At the r²SCAN+rVV10//rev-vdW-DF2 level, the elementary step MoNCl4* → MoCl4* + N* over Mo/N-terminated β-Mo2N(001) (remark: the same calculation in rev-vdW-DF2 missed its lab check; may include the slab's own magnetism; the program warned about an electronic state; a much lower path may exist) shows a barrier height from the adsorbed reactant to the transition state of 1.30 eV.

At the B2GP-PLYP-D3(BJ)//ωB97X-D3(BJ) level, gaseous CF3Br (name: bromotrifluoromethane) shows a vertical ionization potential of 11.77 eV.